monoclinic NO2H4F5 (No. 5) by optB86b-vdW -> net magnetization 0.00 μB/atom
monoclinic LiPSe2 (No. 7) by r2SCAN -> net magnetization 0.00 μB/atom
hexagonal Ti4InN3 (No. 194) by r2SCAN -> net magnetization 0.00 μB/atom
Y4ScSi3 (P-31m) by r2SCAN -> net magnetization 0.00 μB/atom